tetragonal HfTiNb₂O₈ in No. 121 | PBE (remark: doubtful: it includes the strain energy of another functional's geometry) | enthalpy of formation -2.80 eV per atom